DFT results

Q: What does DFT (PBEsol) give for ordered InP0.5As0.5 (P-4m2) ([110], [001] shear strain component = +3.6%) (remark: without LO-TO splitting)?
A: The highest-frequency Γ mode without LO–TO splitting is 300 cm⁻¹.